First-principles data

Within DFT-HSE06, La2Pd4P3 (lanthanum palladium phosphide) [I-4m2] is found to have a computed band gap of 0.00 eV.
Within DFT-r2SCAN, YPt4Ge (yttrium platinum germanide) [Pmma] is found to have a lattice constant a of 7.554 Å, a lattice constant b of 3.985 Å, a lattice constant c of 6.906 Å, a density of 15.05 g/cm³, a mean distance to the nearest neighbour of 2.607 Å and a shortest distance between two atoms of 2.444 Å.
The (110) surface of intermetallic TiFeCoSn [F-43m] (t_film = 8.5 Å) was studied in DFT-r2SCAN (remark: doubtful), where its work function equals 4.45 eV.
Within DFT-r2SCAN, a neutral Zr-site vacancy (VZr) (site 4 of 4) in Zr7C2N5 [C2/m] (42-atom supercell, referenced to the pure elements) is found to have a defect formation energy of 7.70 eV.
Li2RaSnSe4 (lithium radium tin selenide) [I-42m] was studied in DFT-HSE06, where its energy of formation equals -1.29 eV/atom.
Al2PAs [I-42d] was studied in MS-PBEl (remark: doubtful), where its mean electron mass equals 0.32 m_e.
Cd replacing Zn (CdZn) in intermetallic Ca2MgZn3 [R-3m] (substituted fraction x = 1/12) was studied in r²SCAN+SOC, where its density of states within about 0.4 eV of the Fermi level equals 0.546 states/eV per atom.
The (001) surface of intermetallic CaZnSn [Pnma] (t_film = 4.0 Å) was studied in DFT-r2SCAN, where its electron affinity equals 2.30 eV.
The (110) surface of Hf5MnFe4 [P4/mmm] (6.6 Å film) was studied in DFT-HSE06, where its computed band gap equals 0.00 eV.
The (001) surface of Ba2NiN2 (barium nickel nitride) [I4/mmm] (t_film = 12.6 Å) was studied in r²SCAN+rVV10, where its surface energy equals 0.69 J/m2.
Sr3Au2Zn2As4 (strontium gold zinc arsenide) [C2/m] was studied in DFT-PBEsol, where its lattice constant a equals 7.572 Å, its lattice constant b equals 4.377 Å, its lattice constant c equals 15.52 Å, its density equals 7.020 g/cm³, its mean distance to the nearest neighbour equals 2.717 Å and its mean distance from Sr to its 12 nearest neighbours equals 3.328 Å.
The (101) surface of intermetallic Ni2AuSn [I4/mmm] (t_film = 13.2 Å) was studied in DFT-HSE06 (remark: doubtful: it includes the strain energy of another functional's geometry), where its surface energy equals 1.16 J/m2.
A neutral Cd interstitial in Cd5B3O9Cl [Cm] (36-atom cell, from the pure elements) was studied in WC (remark: doubtful: it includes the strain energy of another functional's geometry), where its defect formation energy equals 3.70 eV.
Within DFT-HSE06, a (001) film of LaPdGe2 (about 9 Å thick, with Y for the outermost La) is found to have a computed band gap of 0.00 eV.
The (001) surface of RuBiAs (ruthenium bismuth arsenide) [P21/c] (t_film = 9.0 Å) was studied in DFT-r2SCAN, where its density of states within about 0.2 eV of the Fermi level equals 0.633 states/eV per atom.
Within HISS, the (010) surface of intermetallic NbWMo2 [Immm] (t_film = 9.0 Å) is found to have a density of states within about 0.2 eV of the Fermi level of 0.559 states/eV per atom.